Formula  Space group  System  Functional  Remark  Result
Ge2Sn3ZnO6  No. 99  pressurized to 2 GPa  r2SCAN+rVV10  -  atomic volume 14.9 Å^3/atom
CaLa2O4  No. 227  -  MN15  -  calculated minimum vertical band gap 6.725 eV
La3MnAlS7  P63  spins alternating (0001) planes  vdW-DF  -  magnetization M 0.00 μB per atom
CoIrNiAl  No. 47  -  MS-B86bl  -  E_form -0.40 eV atom⁻¹
CsTaF6  R-3  -  PBEsol  -  atomic volume 26.4 Å^3/atom
VTaGe  I4/mmm  on the lattice of HfTaGe  SCAN+rVV10  -  magnetization M 0.72 μB per atom
NbV8Mo  No. 12  -  HSE06  doubtful: it includes the strain energy of another functional's geometry  E_form -0.01 eV atom⁻¹
Nb2CN  No. 164  (10-10) plane strained biaxially by +1.5%  PBEsol  -  atomic volume 10.9 Å^3/atom
LiLa2AgO2Te2  No. 115  -  MACE-MPA-0 (machine-learned potential)  without LO-TO splitting  ω_max(Γ) 425 cm⁻¹
AgCu2Al4  No. 166  pressurized to 8 GPa  OFR2  -  calculated energy band gap 0.00 eV
PbH3BrClF  No. 62  pressurized to 2 GPa  rVV10  -  atomic volume 17.2 Å^3/atom
KH2PO3Se  No. 8  under +1.2% shear between [100] and [010]  r2SCAN  -  CBM effective mass 0.44 m₀
GeSeTe  -  free-standing 2D crystal, -0.5% in-plane biaxial strain  HSE12s  -  work function 5.35 eV
YZn2Ga  Cmcm  -  PET-OMat-S (machine-learned potential)  -  atomic volume 18.6 Å^3/atom
SnCu2SbBi2  No. 8  -  PBEsol  -  volumetric mass density 9.083 g cm⁻³; mean nearest-neighbor separation 2.724 Å; lattice parameter along the a axis 7.551 Å; lattice parameter b 4.373 Å; unit-cell parameter c 9.070 Å; conventional unit cell angle β 106.5 deg
MnIrO4  C2/m  -  MS-B86bl  doubtful  calculated energy band gap 0.00 eV